Computed values

rev-vdW-DF2 gives Pt(CO)/Pt(111) a nearest-neighbour distance from adsorbate Pt to surface Pt of 2.59 Å, a length of the Pt–C bond in the adsorbed state of 1.85 Å and a length of the C–O bond in the adsorbed state of 1.15 Å.